DFT results

the reaction Ru(C6H6)(tmm)* → Ru(C6H6)* + tmm* on Ru(0001) precovered with 3.1 tmm per nm² (1.59 nm² cell, tmm: trimethylenemethane) was studied in harmonic transition-state theory on r2SCAN+rVV10//rev-vdW-DF2 (remark: the same calculation in rev-vdW-DF2 missed its lab check on clean surfaces' barriers; only an estimate, as no saddle converged; may be too fast, as any rise to the separated fragments isn't counted), where its log10(kf/s⁻¹) at 200 °C equals -52.8, its log10(kf/s⁻¹) at 300 °C equals -41.2, its log10(kf/s⁻¹) at 400 °C equals -33.1 and its log10 of the reactive sticking probability at 300 °C, assuming no blocking by the layer equals -52.9.

the conversion of adsorbed CHCHCCHCH and adsorbed oxygen into adsorbed CHCHCCHC and adsorbed OH on Rh(100) was studied in harmonic transition-state theory on RPBE//rev-vdW-DF2, where its lg(kf/s⁻¹) at 200 °C, site-normalised, unit coverages equals 5.0, its lg(kf/s⁻¹) at 300 °C, site-normalised, unit coverages equals 6.3, its lg(kf/s⁻¹) at 400 °C, site-normalised, unit coverages equals 7.2 and its log10(k_rev/s⁻¹) at 300 °C, per site at unit coverages equals 8.6.